DFT results

Ba$_{2}$MgB$_{2}$S$_{6}$(100) surface (C2/m) (9.9 Å film) was studied in rSCAN, where its ionization energy equals 4.5 eV.
BaPdO$_{3}$(11$\bar{2}$0) surface (P6$_{3}$mc) (5.7 Å film) was studied in HISS, where its ionization energy equals 6.5 eV.
Within r2SCAN, Y$_{2}$Se$_{3}$(10$\bar{1}$1) surface (R$\bar{3}$c) (8.8 Å film) is found to have an ionization energy of 6.7 eV.
Cs$_{3}$Cl$_{2}$Br(10$\bar{1}$0) surface (P$\bar{3}$m1) (12.8 Å film) was studied in r2SCAN, where its ionization energy equals 5.3 eV.
B$_{3}$P$_{2}$As(11$\bar{2}$0) surface (P3m1) (8.1 Å film) was studied in HSE06, where its ionization energy equals 6.0 eV.
Within r²SCAN+D4, CaAl$_{2}$Te$_{4}$(100) surface (P4/nbm) (8.0 Å film) is found to have an ionization energy of 6.0 eV.
The (100) surface of KH2MnPO5 (Pmn21) (5.7 Å film) was studied in mTASK (remark: not the ground state), where its ionization energy equals 4.3 eV.
FrGaS$_{2}$(001) surface (C2/c) (10.9 Å film) was studied in r2SCAN, where its ionization energy equals 5.5 eV.
Within r²SCAN+D3(BJ)-ATM, the (010) surface of SrCa4O5 (C2/m) (3.4 Å film) is found to have an ionization energy of 3.8 eV.
Within r2SCAN, the (010) surface of MgLa2PtO6 (P21/c) (5.6 Å film) is found to have an ionization energy of 5.3 eV.
Within WC, Rb$_{2}$MgZn$_{2}$Se$_{4}$(010) surface (C2/m) (8.0 Å film) is found to have an ionization energy of 4.5 eV.
Within LDA, K$_{2}$PdS$_{2}$(010) surface (Cmc2$_{1}$) (11.5 Å film) is found to have an ionization energy of 3.4 eV.